First-principles data

1. monoclinic hafnium(IV) oxide, sulfur at the oxygen position paired with an oxygen monovacancy, charge +1, spin 1/2, on the O site with 3 Hf at a mean 2.08 Å and the O site with 3 Hf at a mean 2.08 Å, about C1 symmetry, nucleus: Hf with 7 O at 2.04 to 2.24 Å, 3.47 Å from the atom with the most spin: PBEsol on HSE06 geometries Voronoi spin population of the atom 0.005 electrons
2. w-aluminium nitride, phosphorus at the aluminum position, net spin 1 μB at charge +1 and 0 μB at charge 0, in a metastable form at charge +1: HSE06 (remark: one charge is never the lowest (negative U); such barriers missed their lab check, and real ones can be far lower) ΔE_b for electron capture, q = +1 (classical, from potential energy curves along the configuration coordinate) 0.09 eV, non-radiative electron-capture barrier by Marcus theory, starting from charge state +1 0.11 eV, classical barrier for hole capture at charge state 0 (configuration-coordinate diagram) 1.35 eV, nonradiative hole capture barrier in the Marcus approximation, charge state 0 before capture 0.39 eV
3. layer of (001)-oriented m-HfO2 with an amorphous SiO2 underlayer, O atom (bonded to 2 Si at 1.61 to 1.67 Å with an angle of 131°; 3.4 Å from the defect's centre; 2.7 Å into the amorphous SiO2 from the interface) at an O vacancy with added 2 F (charge 0; 0.1 Å into the amorphous SiO2 from the interface) in a stack: PBEsol ΔSCF on HSE06 geometries (remark: atoms' shifts narrowly missed their lab check; one small model of the interface; atoms move off their sites; includes this model's interface dipole) O 1s XPS chemical shift from the mean line inside the monoclinic HfO2 layer of the defect-free stack 1.95 eV, O 1s core-level shift in the initial-state approximation, referenced to the average over interior sites of defect-free m-HfO2 0.45 eV, final-state (screening) contribution to the O 1s binding-energy shift with respect to the mean peak position inside the monoclinic HfO2 without the defect 1.50 eV
4. hexagonal lanthanum sesquioxide, nitrogen at the oxygen position paired with silicon at the lanthanum position, charge -1, spin 1/2, on the O site with 4 La at a mean 2.39 Å, about C1 symmetry, nucleus: La with 7 O at 2.32 to 2.79 Å, 3.86 Å from the atom with the most spin: HSE06 (remark: this charge is never the stable one; the cell is far too small for this state) Voronoi spin population of the atom 0.005 electrons, d-projected spin magnetization within the atom's PAW sphere 0.003 electrons, atomic f spin population ρ_f (PAW sphere) 0.002 electrons
5. near-interface Ge dangling bond (back bonds: 2 Ge, 1 O) in GeO2 on Ge(001), 0.9 Å into the Ge from interface 1, total charge 0, reaction: among the atoms of Ge-Cl + H2O, a step that breaks Ge-Cl and O-H and forms Ge-O, Ge-Cl, Ge-O and O-H: HSE06 (remark: one path at one site in one model; may include a change elsewhere in the stack; not checked against measurements) ΔE = E_final − E_initial -0.11 eV
6. H-terminated Ge(110) (one H per surface Ge atom), etch step (*Ge)(*GeH)2Ge• + Br2(g) → (*Ge)(*GeH)2GeBr + Br(g) (the dangling bond taking Br from Br2), 1.36 nm² cell: RPBE//r²SCAN+rVV10 (remark: not checked against measurements; without the halogen atom's spin-orbit coupling) adsorption energy of the pre-reaction complex (negative if exothermic) 0.03 eV, relative energy of the separated products (separated reactants = 0) -0.62 eV, reaction energy from separated reactants to adsorbed products -1.08 eV
7. the gas-phase protolysis SiH(CH3)3 + CH3CH2OH → SiH(CH3)2(OCH2CH3) + CH4: transition-state theory with Eckart tunneling on PW6B95-D3(BJ)//ωB97X-D3(BJ) (remark: the same calculation in ωB97M-V missed its lab check on rates) log₁₀ of the rate coefficient in cm³ molecule⁻¹ s⁻¹ at 100 °C in the high-pressure limit -38.6, log₁₀ of the rate coefficient in cm³ molecule⁻¹ s⁻¹ at 200 °C in the high-pressure limit -33.6, log₁₀ of the rate coefficient in cm³ molecule⁻¹ s⁻¹ at 300 °C in the high-pressure limit -30.3, log₁₀ of the rate coefficient in cm³ molecule⁻¹ s⁻¹ at 400 °C in the high-pressure limit -27.9
8. θ-Al2O3 (space group C2/m), N on O's site, on the O site with 3 Al neighbours at a mean 1.79 Å, net spin 1 μB at charge 0 and 0 μB at charge -1, in a metastable form at charge -1: HISS (remark: such values missed their lab check) vertical emission energy for radiative electron capture at charge state 0 2.39 eV, vertical optical transition energy for electron ionization at q = -1 5.19 eV, vertical emission energy for radiative capture of a hole by the defect in charge state -1 2.65 eV, optical ionization energy (vertical) for hole detrapping from charge 0 5.45 eV
9. the aqueous conversion of [Zr(C7H3NO4)(OH)2(H2O)2] (pentagonal bipyramidal, singlet, ligand bound by 2 carboxyl O and 1 ring N) to [Zr(C7H3NO4)(OH)2(H2O)3] (dodecahedral, singlet, ligand bound by 2 carboxyl O and 1 ring N), balanced by liquid water; ligand, in any protonation state: dipicolinate: PBE0-D3(BJ)/SMD//B3LYP-D4 with no outer waters (remark: not checked against measurements) standard Gibbs energy change at 25 °C 26.6 kJ/mol
10. In2S2Se quintuple layer of α-In2Se3 type (S-In-Se-In-S from the top), relaxed from a polar start, fourfold metal below and sixfold above: PBEsol with spin-orbit coupling (remark: not checked against measurements; another form is lower than the polar one) valence-band maximum (VBM) at Γ vs. vacuum above the slab -6.492 eV, zone-center conduction-band minimum (CBM) measured from the upper-surface vacuum level -5.843 eV
11. CH(a) → C(a) + H(a) step on a NiAl(100) slab with Al termination: optB88-vdW//rev-vdW-DF2 (remark: not checked against measurements) reaction energy E_rxn, non-interacting separate adsorbates -0.16 eV
12. reaction RuCp2* + H* → Ru(Cp)* + CpH* on Al/Ru-terminated RuAl(110): r²SCAN+rVV10//rev-vdW-DF2 (remark: the same calculation in rev-vdW-DF2 missed its lab check; the path may rise further; a lower path, on which other bonds change too, may exist; only an estimate, as no saddle converged; the slab's lower magnetic state isn't used) E_a relative to separately adsorbed reactants 1.07 eV
13. SiO2/strained-Si0.75Ge0.25(110) (in-plane lattice constant of Si), O vacancy (charge 0; 0.6 Å into the amorphous SiO2 from the interface; nearest its centre are Si at 1.2 Å, Si at 1.3 Å and O at 2.3 Å) in a stack: PBEsol on HSE06 geometries (remark: atoms' shifts narrowly missed their lab check; one small model of the interface) defect-induced initial-state Si 2p CLS of a single atom at 1.2 Å from the centre of the defect 0.09 eV, defect-induced initial-state Si 2p CLS of a single atom at 1.3 Å from the centre of the defect -0.34 eV, initial-state O 1s BE shift due to the defect for the atom with the lower of 2 distinct values 2.3 Å from its center 0.09 eV, defect-induced O 1s core-level binding energy shift (initial-state approximation, single atom at 2.3 Å from the defect centre, higher-valued of 2 groups there) 0.16 eV, defect-induced initial-state O 1s CLS of a single atom at 2.5 Å from the centre of the defect 0.00 eV, initial-state Si 2p BE shift due to the defect for the atom with the lower of 2 distinct values 3.1 Å from its center 0.18 eV
14. formation of [Bi(C2H3N3)2(H2O)6]³⁺ from [Bi(C2H3N3)(H2O)7]³⁺ and C2H3N3 in water with loss of H2O, ligand, in any protonation state: 1,2,4-triazole: ωB97M-V/SMD//B3LYP-D4 with no outer waters (remark: this method missed its lab check; the method's mean absolute error on like measurements is 9.3 log units) base-10 logarithm of the binding constant K at 25 °C -0.2, standard molar Gibbs energy of reaction at 25 °C 1.0 kJ/mol
15. gaseous Mo(EtCp)(CO)(NO), name: carbonyl(ethylcyclopentadienyl)(nitrosyl)molybdenum: G0W0@ωB97X-D3(BJ)//ωB97X-D3(BJ) (remark: not checked against measurements) binding energy of occupied level 1, counted from the highest, with levels of like energy grouped 7.1 eV, binding energy of occupied level 2, counted from the highest, with levels of like energy grouped 7.9 eV, binding energy of occupied level 3, counted from the highest, with levels of like energy grouped 8.1 eV, binding energy of occupied level 4, counted from the highest, with levels of like energy grouped 9.6 eV, binding energy of occupied level 5, counted from the highest, with levels of like energy grouped 9.8 eV, binding energy of occupied level 6, counted from the highest, with levels of like energy grouped 12.6 eV
16. 3C-SiC (space group F-43m), Ag on Si's site, 3C polytype, charge -2, spin 1/2, about C3v symmetry, nucleus: Si with 4 C at 1.87 to 1.89 Å, 4.6 Å from the atom with the most spin, mean of 3 alike: HSE06 (remark: the isotropic part lacks core polarization) Si-29 contact hyperfine constant -2.77 MHz, axial spin-dipolar term b of the ²⁹Si A-tensor (A∥ = a_iso + 2b) -0.80 MHz